DFT results

Task: estimate the HSE06 on r2SCAN geometries result for an O atom (bonded to 2 In and 1 Zn; 2.91 Å from the defect) at interstitial H (charge +1; as a hydroxyl; nearest metals Zn at 2.4 Å, Zn at 2.4 Å, In at 2.7 Å, In at 2.7 Å and In at 2.7 Å) in low-density a-InGaZnO4 (ρ = 5.24 g/cm³) (remark: such values missed their lab check; a learned potential made the glass).
Answer: quadrupole coupling C_Q of ¹⁷O 4.39 MHz